Computed values

cubic scandium aluminum oxide (Sc₃AlO) (space group Pm3̄m, cubic)
functional: r2SCAN+rVV10
density ρ: 3.56 g/cc
energy relative to competing phases: -43 meV per atom
cohesive energy: 5.44 eV/atom
Fermi-level density of states: 0.63 per eV per atom